Crystal	Case	Functional	Remark	Area-normalised count of contacts from film zirconium to electrode iridium [per nm²]	Shortest distance from a film zirconium atom to an electrode iridium atom [Å]	avg. contact length, film Zr to electrode Ir [Å]
short-circuited IrO2(100)/Pca2_1-Hf0.5Zr0.5O2(001)/IrO2(100) heterostructure with each electrode terminated by its O plane	8 cation planes thick, ordered alloy, rutile IrO2 strained to fit the film, abrupt single-domain model, polarization counted from cubic fluorite, with 1/2 O removed and 1/2 F added for each outermost cation at its top interface, polarized away from the top interface, at the interface that the polarization points toward	r²SCAN+rVV10	not checked against measurements; the film reconstructed here	7.6	2.93	3.23